First-principles data

Task: estimate the revTPSS result for BaSrAu10 (P6/mmm) (remark: doubtful: it includes the strain energy of another functional's geometry).
Answer: formation energy per atom -0.4 eV atom⁻¹

Task: estimate the PET-MAD-S 1.6+D3(BJ) (machine-learned potential) result for ordered HgSe0.75S0.25 (#215) (-2.4% equibiaxial strain in (001)).
Answer: total energy per atom referenced to zero strain 3.143 meV/atom and half-trace of the in-plane stress tensor (compression negative) -0.726 GPa

Task: estimate the PBE result for C3Ge5 (#215) (uniaxial strain ε = -1% along [001]).
Answer: theoretical E_g 0.0 eV

Q: What does PET-OMat-S (machine-learned potential) give for CGeSn2 (#160)?
A: The formation energy per atom is 0.6 eV atom⁻¹.